Calculated properties

compound, case, functional, remark, "valence band edge of the top half of the slab, referenced to the vacuum level [eV]", vacuum-referenced CBM projected on the upper half of the slab [eV]
rearranged fluorinated β-Ga2O3(010) surface (terminal and bridging F) at an adsorbed HF coverage of 1.5 nm⁻², 1.37 nm² supercell, r2SCAN+rVV10, "a rebuilt layer, which a real surface needn't reach", -9.22, -5.86
OH-covered amorphous HfO2 (6.7 nm⁻²) at a HCl coverage of 1.7 nm⁻², 1.20 nm² supercell, HSE06//r2SCAN+rVV10, one patch of a glass that a learned potential made, -6.90, -1.53